compound, functional, remark, reaction energy (each species adsorbed separately) [eV]
"H-transfer step from adsorbed CH2C(O)O to the Ir(100) surface, CH2C(O)O* → CHC(O)O* + H*", RPBE//rev-vdW-DF2, not checked against measurements, -0.34
"H-transfer step from adsorbed CH2C(OH)CHCO to the Rh(100) surface, CH2C(OH)CHCO* → CH2C(O)CHCO* + H*", rev-vdW-DF2, not checked against measurements, -0.58